DFT results

Compound, Symmetry, Case, Functional, Remark, Workfunction [eV], experimental value
(110)-oriented TaVC2 surface, P4/mmm, 8.6 Å thick film, PBE, -, 3.80, -
Janus PtSSe, P3m1, "freestanding sheet, 3 ML", LDA, doubtful, 5.82, -
ZnNi, -, "(110)-oriented film, t ≈ 12 Å, outermost Zn atoms replaced with Li", PBE, -, 3.77, -
CoNiGeSi, Pmc21, "(010) surface, 5.8 Å film", PBEsol, -, 4.39, -
NbWSi4, -, "(001)-oriented film, around 12 Å in thickness", WC, -, 4.24, -
(001)-oriented MoW2Si6 surface, C2/m, 13.4 Å thick film, r2SCAN, -, 3.98, -
WMoGeSi3, P4mm, "(110) surface, 4.6 Å film", PBEsol, -, 4.55, -
NbSe2 (niobium diselenide), P63/mmc, "freestanding sheet, 3 ML", LDA, -, 5.24, -
WC-type VN, P-6m2, "(11-20) surface, 6.8 Å film", PBE, -, 4.07, VN (Fm-3m): work function = 3.56 eV
atokite (SnPd3), -, "(111) facet, 9.2 Å thick film", PBE, -, 4.77, -
(010)-oriented ordered Zr0.5Ti0.5Si surface, P21/m, 7.4 Å thick film, PBE, -, 3.70, -
Fe2Ni3, Immm, "(001) surface, 12.6 Å film", PBE, -, 4.46, -